DFT results

Calculations on the 10-cation-layer free-standing (110) slab of NaCl-type MgO (Fm-3m) (5 adsorbed H2O per face in a 2×2 cell (50 Å²)) with LDA on r2SCAN+rVV10 geometries (remark: not checked against measurements) yield an energy relative to the bulk rock salt (Fm-3m) phase and free H2O at 0 K of -160.6 meV per cation.